DFT results

Within DFT-PBE, AlIn5P2As4 (#6) (ε_biax = -0.8% in the (001) plane) is found to have a strain energy of 1.258 meV atom⁻¹ and an average in-plane normal stress (+ tensile, − compressive) of -0.940 GPa.